First-principles data

HSE06 gives an iron interstitial in baddeleyite-type hafnium oxide (charge -1, spin 1/2, about C1 symmetry, nucleus: O with 4 Hf at 2.18 to 2.26 Å and 1 Fe at 2.20 Å, 2.2 Å from the atom with the most spin) an isotropic ¹⁷O hyperfine coupling a of -40.1 MHz, an axial ¹⁷O hyperfine coupling b (A∥ = a + 2b) of -5.75 MHz, a quadrupole coupling eQVzz/h of ¹⁷O of -1.12 MHz, a field-gradient asymmetry η of 0.59, a net spin on the atom (in its Voronoi cell) of 0.024 electrons and a net s spin on the atom (in its PAW sphere) of 0.004 electrons.
PBEsol on HSE06 geometries gives a silver dopant on a zinc site in wurtzite zinc oxide (P63mc, #186) (charge +1, spin 1, about Cs symmetry, nucleus: O with 3 Zn at 1.95 to 2.00 Å and 1 Ag at 2.09 Å, 2.09 Å from the atom with the most spin, mean of 2 alike) an isotropic ¹⁷O hyperfine coupling a of -6.37 MHz, an axial ¹⁷O hyperfine coupling b (A∥ = a + 2b) of -9.07 MHz, a quadrupole coupling eQVzz/h of ¹⁷O of -1.37 MHz and a net spin on the atom (in its Voronoi cell) of 0.169 electrons.
r2SCAN on HSE06 geometries predicts that interstitial H in MgO (Fm-3m) (charge 0, spin 1/2, about Td symmetry, nucleus: O with 1 H at 1.93 Å and 6 Mg at 2.06 to 2.19 Å, 1.93 Å from the atom with the most spin, mean of 4 alike) (remark: this charge is never the stable one; in a test radical the isotropic part was over 25% off the all-electron value) has an isotropic ¹⁷O hyperfine coupling a of -90.1 MHz and an axial ¹⁷O hyperfine coupling b (A∥ = a + 2b) of -19.4 MHz.
r2SCAN on HSE06 geometries predicts that Ga on Al's site in α-Al2O3 (R-3c) (charge -1, spin 1/2, about C3 symmetry, nucleus: O with 4 Al at 1.86 to 1.99 Å, 3.2 Å from the atom with the most spin, mean of 3 alike) (remark: this charge is never the stable one; in a test radical the isotropic part was over 25% off the all-electron value) has an isotropic ¹⁷O hyperfine coupling a of -8.70 MHz and an axial ¹⁷O hyperfine coupling b (A∥ = a + 2b) of -0.67 MHz.
PBEsol on HSE06 geometries gives a pair made of an oxygen interstitial and a germanium vacancy in diamond-cubic germanium (Fd-3m, #227) (at the measured lattice, charge -1, spin 1/2, about Cs symmetry, nucleus: O with 2 Ge at 1.84 Å, part of the defect, 2.89 Å from the atom with the most spin) (remark: probably depends on the cell's size; sensitive to the k-mesh; rough, as it's sensitive to the k-mesh) an isotropic ¹⁷O hyperfine coupling a of -13.6 MHz and an axial ¹⁷O hyperfine coupling b (A∥ = a + 2b) of -1.83 MHz.
HSE06 predicts that C on Si's site next to C on Si's site in alpha-quartz SiO2 (P3221) (charge +1, spin 1/2, about C1 symmetry, nucleus: O with 2 Si at 1.61 Å, 2.61 Å from the atom with the most spin) has an isotropic ¹⁷O hyperfine coupling a of -1.49 MHz, an axial ¹⁷O hyperfine coupling b (A∥ = a + 2b) of -6.83 MHz, a quadrupole coupling eQVzz/h of ¹⁷O of -5.36 MHz, a field-gradient asymmetry η of 0.37, a net spin on the atom (in its Voronoi cell) of 0.034 electrons and a net s spin on the atom (in its PAW sphere) of 0.001 electrons.
DD-PBE0 on HSE06 geometries predicts that a pair made of a hydrogen interstitial and a magnesium dopant on a gallium site in monoclinic gallium oxide (charge +1, spin 1/2, on the Ga site with 6 O at a mean 2.00 Å, about C1 symmetry, nucleus: O with 3 Ga at 1.85 to 1.93 Å, 2.77 Å from the atom with the most spin) has an isotropic ¹⁷O hyperfine coupling a of -4.48 MHz, an axial ¹⁷O hyperfine coupling b (A∥ = a + 2b) of -5.22 MHz, a quadrupole coupling eQVzz/h of ¹⁷O of 6.69 MHz and a net spin on the atom (in its Voronoi cell) of 0.027 electrons.
HSE06 predicts that an oxygen interstitial in cubic yttrium oxide (Ia-3, #206) (charge +1, spin 1/2, about C1 symmetry, nucleus: O with 4 Y at 2.26 to 2.37 Å, 3.75 Å from the atom with the most spin) has an isotropic ¹⁷O hyperfine coupling a of -2.14 MHz, an axial ¹⁷O hyperfine coupling b (A∥ = a + 2b) of -2.52 MHz, a quadrupole coupling eQVzz/h of ¹⁷O of -0.65 MHz, a field-gradient asymmetry η of 0.73, a net spin on the atom (in its Voronoi cell) of 0.013 electrons and a net p spin on the atom (in its PAW sphere) of 0.012 electrons.
PBEsol on HSE06 geometries gives a nitrogen dopant on an oxygen site in tetragonal germanium dioxide (charge +2, spin 1/2, about C1 symmetry, nucleus: O with 3 Ge at 1.89 to 1.92 Å, 2.34 Å from the atom with the most spin) (remark: this charge is never the stable one) an isotropic ¹⁷O hyperfine coupling a of -7.80 MHz, an axial ¹⁷O hyperfine coupling b (A∥ = a + 2b) of -19.3 MHz, a quadrupole coupling eQVzz/h of ¹⁷O of 6.62 MHz and a net spin on the atom (in its Voronoi cell) of 0.112 electrons.
DD-PBE0 on HSE06 geometries gives a titanium dopant on a hafnium site in HfZrO4 (HZO) (Pc, #7) (polar orthorhombic phase, Hf and Zr in alternate (001) planes, charge -1, spin 1/2, about C1 symmetry, nucleus: O with 1 Hf at 2.01 Å, 1 Zr at 2.11 Å and 1 Ti at 2.13 Å, 2.13 Å from the atom with the most spin) an isotropic ¹⁷O hyperfine coupling a of 1.72 MHz, an axial ¹⁷O hyperfine coupling b (A∥ = a + 2b) of -1.51 MHz, a quadrupole coupling eQVzz/h of ¹⁷O of 1.68 MHz and a net spin on the atom (in its Voronoi cell) of 0.013 electrons.
DD-PBE0 on HSE06 geometries predicts that a cobalt dopant on a gallium site in InGaZnO4 (IGZO) (P2/m, #10) (Ga and Zn ordered in rows, charge 0, spin 2, about Cs symmetry, nucleus: O with 1 Co at 1.98 Å and 3 In at 2.20 to 2.22 Å, 1.98 Å from the atom with the most spin) has an isotropic ¹⁷O hyperfine coupling a of -15.6 MHz, an axial ¹⁷O hyperfine coupling b (A∥ = a + 2b) of -3.70 MHz, a quadrupole coupling eQVzz/h of ¹⁷O of -0.90 MHz and a net spin on the atom (in its Voronoi cell) of 0.115 electrons.
r2SCAN on HSE06 geometries predicts that a vacancy of Si in HfSiO4 (I41/amd) (charge +1, spin 3/2, about Cs symmetry, nucleus: O with 1 Si at 1.63 Å and 2 Hf at 2.15 to 2.31 Å, 2.19 Å from the atom with the most spin) (remark: this charge is never the stable one; a lower, rearranged state exists; the state is in doubt; the ground state is unsure; in a test radical the isotropic part was over 25% off the all-electron value) has an isotropic ¹⁷O hyperfine coupling a of -29.2 MHz and an axial ¹⁷O hyperfine coupling b (A∥ = a + 2b) of -6.10 MHz.
r2SCAN on HSE06 geometries gives a pair made of a hydrogen interstitial and an oxygen vacancy in baddeleyite (zirconia) (charge -2, spin 1/2, on the O site with 4 Zr at a mean 2.21 Å, about C1 symmetry, nucleus: O with 3 Zr at 2.05 to 2.15 Å, 5.19 Å from the atom with the most spin) (remark: in a test radical the isotropic part was over 25% off the all-electron value) an isotropic ¹⁷O hyperfine coupling a of -8.28 MHz and an axial ¹⁷O hyperfine coupling b (A∥ = a + 2b) of -0.98 MHz.
HSE06 gives a gallium dopant on a titanium site in rutile titanium dioxide (charge +1, spin 1, about Cs symmetry, nucleus: O with 1 Ga at 2.02 Å and 2 Ti at 2.12 to 2.13 Å, with the most spin, mean of 2 alike) an isotropic ¹⁷O hyperfine coupling a of -25.4 MHz, an axial ¹⁷O hyperfine coupling b (A∥ = a + 2b) of -65.2 MHz, a quadrupole coupling eQVzz/h of ¹⁷O of -13.8 MHz, a field-gradient asymmetry η of 0.13, a net spin on the atom (in its Voronoi cell) of 0.878 electrons and a net s spin on the atom (in its PAW sphere) of 0.013 electrons.
DD-PBE0 on HSE06 geometries predicts that a copper dopant on a silicon site in sinoite (disilicon dinitride oxide) (charge -2, spin 1/2, about C1 symmetry, nucleus: O with 1 Si at 1.57 Å and 1 Cu at 1.85 Å, 1.85 Å from the atom with the most spin) has an isotropic ¹⁷O hyperfine coupling a of -34.1 MHz, an axial ¹⁷O hyperfine coupling b (A∥ = a + 2b) of -8.60 MHz, a quadrupole coupling eQVzz/h of ¹⁷O of -2.90 MHz and a net spin on the atom (in its Voronoi cell) of 0.045 electrons.